Ru(0001)/β-Si3N4(0001) CSL heterointerface containing Ag, areal solute density 1/1.58 nm⁻², commensurate 25:3 surface cells, θ = 30°, ε(Si3N4) = 2.6%, 2.6% / r²SCAN (remark: this method missed its lab check; an idealized interface, with no sites tried inside the Si3N4; the fracture surfaces are metastable; includes a transfer of charge that parted faces wouldn't have) / change in ideal work of separation per segregant atom, Rice-Wang thermodynamic model, segregant on the Si3N4 fracture surface (negative if embrittling): 0.13 eV / solute effect on work of separation, ΔW_sep per unit area, solute on the Si3N4 cleavage surface: 0.01 J m⁻²
an In dangling bond (backed by two As and two O) near the interface of Al2O3 on In-terminated InAs(001), 1.0 Å into the InAs from interface 1, the upper cation-terminated (001) face of InAs against Al2O3, total charge 0, reaction: In• + NH3 → In-NH2 + H / HISS + transition-state theory with a kT/h prefactor (remark: one path at one site in one model; the released atom ends up bonded, not free; an end point may not be fully relaxed; may include a change elsewhere in the stack; not checked against measurements) / log10(k_rev/s⁻¹) with zero-point energy correction at 125 °C: -1.0 / log10(k_rev/s⁻¹) with zero-point energy correction at 400 °C: 4.9
the gas-phase reaction [ZnMe(OH)]2 → 2 ZnMe(OH) / a collision-limit estimate on ωB97M(2)//PBE0-D3(BJ) (remark: not checked against measurements) / log10 of the upper limit to the high-pressure-limit rate constant (s⁻¹) at 200 °C: 2.8
RuCp2 adsorbed on bare C54-TiSi2(001), molecular adsorption, coverage 0.64 nm⁻² / rev-vdW-DF2 (remark: not checked against measurements; partly dissociated, with a bond stretched by over 18%; the thin slab distorts; the surface is metastable, as it has a lower form; a bond of the surface opens) / electronic adsorption energy ΔE_ads, exothermic negative: -2.52 eV
rutile SnO2, cobalt at the tin position (Co_Sn), charge 0, spin 1/2, about D2h symmetry, nucleus: O with 1 Co at 1.92 Å and 2 Sn at 2.11 Å, 1.92 Å from the atom with the most spin, mean of 2 alike / HSE06 / a_iso(¹⁷O): -2.08 MHz / anisotropic ¹⁷O hyperfine coupling constant b (A∥ = a + 2b): -11.8 MHz / nuclear quadrupole coupling constant of ¹⁷O: 7.51 MHz / quadrupolar asymmetry parameter ηQ: 0.74 / Voronoi atomic spin population ρ: 0.003 electrons
fcc Rh symmetric tilt Σ5 (210)/[001] GB with Pd solute, solute on the Rh site 3.6 Å away from the interface plane, boundary area of 0.81 nm² per solute atom / r²SCAN (remark: this method missed its lab check) / ΔE_seg (bulk Rh substitutional reference, negative = exothermic segregation): -0.04 eV
reaction TiCpCl3* → Ti(cyclo[CCHCHCHCH])Cl3* + H* on Al-terminated Al3Ti(110) precovered with 7.1 CH3 per nm², supercell area of 1.4 nm² / harmonic transition-state theory on rev-vdW-DF2 (remark: this method missed its lab check on clean surfaces' barriers; the layer has a lower arrangement that the search missed; the search may have missed a lower arrangement of the layer; the layer is metastable; may be too fast, as any rise to the separated fragments isn't counted) / log10(reaction probability per collision from the gas) at 300 °C, site blocking by the layer ignored: -18.0
transition state of the gas-phase protolysis Ti(N(CH3)2)3Cp + CH3OH → Ti(N(CH3)2)2(CH3O)Cp + HN(CH3)2, on the singlet surface / ωB97X-D3(BJ) / absolute value of the imaginary frequency: 634 1/cm / Hirshfeld charge of the first reactant fragment: 0.07 e
amorphous GaZnO_x (Ga/Zn = 5/1), Ga atom (with a share of the trapped electrons; neighbours O at 1.86, 1.88 and 1.98 Å; nearest metal Ga at 2.38 Å; 1.7 Å from the defect) at an O vacancy with one H 3.9 Å away (charge -1; as H on metal; the missing O was bonded to 2 Ga and 2 Zn; the metals nearest to the vacant site are Ga at 1.4 Å, Ga at 1.7 Å, Ga at 2.1 Å, Ga at 3.0 Å and Ga at 3.6 Å) / LAK on r²SCAN geometries (remark: such values missed their lab check; a learned potential made the glass; metals trap two of the electrons) / ⁷¹Ga quadrupolar coupling constant C_Q: -29.7 MHz / ηQ: 0.70
the reaction Ni(CH2CHCH2)(Cp)* → Ni(CH2CCH2)(Cp)* + H* on Si-terminated NiSi2(111) precovered with 5.2 CH2CHCH2 per nm², 1.15 nm² cell / rev-vdW-DF2 (remark: this method missed its lab check on clean surfaces' barriers; the layer has a lower arrangement that the search missed; the surface itself rearranges; counts from the reactant's rearranged layer; the top may be too high, as its layer is in a higher form than the reactant's; the search may have missed a lower arrangement of the layer) / apparent activation energy relative to the gas-phase reactant: 1.90 eV
zinc blende GaN with Be on 16.7% of the cation sites and Hf on 16.7% of the cation sites, stress-free, one quasi-random Ga32Be8Hf8N48 cell / HSE06 on r²SCAN+rVV10 geometries (remark: not checked against measurements) / highest occupied level relative to that of the wurtzite phase, aligned at the anions: -0.29 eV / conduction-band offset relative to the wurtzite phase, aligned at the anions: -0.09 eV
NbAl3 (I4/mmm), hafnium at the niobium position (Hf_Nb) / RPBE on r²SCAN geometries (remark: not checked against measurements) / Hf impurity formation energy, referenced to bulk Hf and bulk Nb: 0.35 eV